Simulation summary

Crystal, Space group, Case, Method, Remark, Result
NiClI, -, sheet, r2SCAN, -, theoretical band gap 0.82 eV
Zn2BVO6, R3, -, rev-vdW-DF2, doubtful: it includes the strain energy of another functional's geometry, enthalpy of formation -2.07 eV atom⁻¹
gadolinium cuprate (Gd2CuO4), I4/mmm, "-1.5% strain along [001], no Poisson relaxation", PBE, doubtful, electronic DOS in a window of about ±0.2 eV centered on the Fermi energy 0.112 states/eV per atom; spin polarization near the Fermi level 8.31 %
TiSnTe4 (titanium tin telluride), P3m1, -, PBE, -, electronic DOS in a window of about ±0.2 eV centered on the Fermi energy 0.574 states/eV per atom